Computed values

CsRb2BiF6 in R3, Vac_F^× (site 1 of 2), relative to the pure elements, supercell of 40 atoms
functional: DFT (PBEsol)
formation energy: 5.1 eV

IrNiO4 in I4_1md
functional: DFT (PBEsol)
transverse speed of sound in a polycrystal: 2.328 km/s
elastic Debye temperature: 367.5 K

Nb3Mo2Ru in Cmmm, (010) surface, 13.5 Å slab
functional: DFT (r2SCAN)
remark: doubtful
density of states within about 0.2 eV of the Fermi level: 0.656 states/eV per atom

CaIrO4 in P2_1/c, (010) surface, 10.3 Å slab
functional: DFT (PBEsol)
remark: doubtful: the cell isn't fully relaxed
density of states within about 0.2 eV of the Fermi level: 0.607 states/eV per atom
spin polarisation near the Fermi level: 3.43 %
largest spin moment on one atom: 0.408 μB

Sc3Hf2ZrIr6 in Cmmm
functional: DFT (r2SCAN)
formation energy: -1.0 eV per atom

Zr2ZnAl in Amm2, (010) surface, 5.0 Å slab
functional: BEEF-vdW
remark: doubtful: it includes the strain energy of another functional's geometry
surface energy: 1.8 J/m²

Hf3Ru2Ir in P4/mmm, Vac_Ru^×, 24-atom supercell
functional: BLYP
density of states within about 0.4 eV of the Fermi level: 0.500 states/eV per atom

Hf3TiBi2P2 in P3m1, O_P (next to 3 Hf and 3 Ti), 25% O-doped
functional: DFT (PBEsol)
density of states within about 0.4 eV of the Fermi level: 0.476 states/eV per atom

AgCu3 in P4/mmm, (110) surface, 5.7 Å slab
functional: HSE12
calculated band gap: 0.0 eV

BaAg2BSe4 in I-42m, (100) surface, 17.0 Å slab
functional: DFT (r2SCAN)
mean distance to the nearest neighbour: 2.357 Å
distance between the film's outermost nuclei: 16.27 Å
shortest distance between two atoms: 2.049 Å

W4AlSe8 in F-43m
functional: hybrid DFT (HSE06)
calculated band gap: 0.0 eV

PoGa2Se4 in I4/m, (100) surface, 11.3 Å film
functional: DFT (r2SCAN)
mean distance to the nearest neighbour: 2.465 Å
distance between the film's outermost nuclei: 10.41 Å
shortest distance between two atoms: 2.363 Å

Y3IrAl3SnGe in P3, Ir_Al^×, 27-atom supercell
functional: r2SCAN+D3(BJ)
density of states within about 0.4 eV of the Fermi level: 0.313 states/eV per atom

Cd4MnSe4Te in I-4, P substituting for Te, 1 in 4
functional: PBEsol+DMFT
largest lasting moment of a d shell in the paramagnet: 4.768 μB
largest instantaneous moment of a d shell: 4.794 μB

ZrTaCSn in P-3m1, (11-20) surface, 8.2 Å slab
functional: DFT (PBEsol)
work function: 3.8 eV

Y2Pt2Sn in P4/mbm, (100) surface, 3.8 Å film
functional: hybrid DFT (HSE06)
work function: 3.3 eV

Zr6TiBi2 in P-62m
functional: hybrid DFT (HSE06)
bulk modulus: 100 GPa

ScZrRu2 in Fm-3m, (110) surface, 6.8 Å film
functional: DFT (r2SCAN)
work function: 4.3 eV

K2RuBr6 in C2/m, neutral K vacancy, 36-atom cell
functional: DFT (r2SCAN)
mean outward shift of the defect site's first shell of neighbours: 0.034 Å
largest shift of a host atom: 0.165 Å

Sn2NiF6 in P-3, (10-10) surface, 15.2 Å film
functional: PBEsol+U
remark: doubtful: it includes the strain energy of another functional's geometry
surface energy: 0.4 J/m²

Ta2Ru3Si2 in R3m, Vac_Si^× (11-fold site), relative to the pure elements, supercell of 28 atoms
functional: vdW-DF3-opt1
formation energy: 4.9 eV

Ti3IrO in Cmcm
functional: SevenNet-0 (machine-learned potential)
remark: doubtful: it relaxed to a cell whose proportions differ from the given one's by over 8%
shear modulus (Hill average): 72.87 GPa
Young's modulus (Hill average): 193.4 GPa
Poisson's ratio (Hill average): 0.327
longitudinal speed of sound in a polycrystal: 5.769 km/s
transverse speed of sound in a polycrystal: 2.923 km/s
elastic Debye temperature: 407.7 K

monoclinic Ba2CoSi2O7, H_i^×, 24-atom supercell
functional: r2SCAN+rVV10
net spin moment of the cell: 5 μB
largest spin moment on one atom: 2.532 μB

MgIrP in P2_1/c, (010) surface, 10.3 Å slab
functional: v2-sregTM
work function: 4.5 eV